Computed values

crystal & system & method & E(ε) − E(0) [meV/atom] & average of the two in-plane principal stresses (tension taken as positive) [GPa] \\
\hline
ilmenite-type MnNiO3 & -1% biaxial strain parallel to (0001) & PET-OMat-S (machine-learned potential) & 2.119 & -3.502 \\